DFT results

Na3TbBi2Se6 (space group C2/m); r2SCAN+rVV10; Tb–Se nearest-neighbor distance 2.88 Å; Bi–Se nearest-neighbor distance 2.93 Å; Na–Se nearest-neighbor distance 3.00 Å
Sr2Pd4Ge3Bi (space group P-4m2); r²SCAN; Pd–Ge nearest-neighbor distance 2.49 Å; Pd–Bi nearest-neighbor distance 2.75 Å; Sr–Pd nearest-neighbor distance 3.37 Å
Tm2Zn17 (space group R-3m); r²SCAN; smallest zinc–zinc separation d_min 2.50 Å; Tm–Zn nearest-neighbor distance 3.04 Å
La2Rh4AlSi3 (space group P-4m2); r²SCAN; Rh–Si nearest-neighbor distance 2.44 Å; Rh–Al nearest-neighbor distance 2.49 Å; La–Rh nearest-neighbor distance 3.18 Å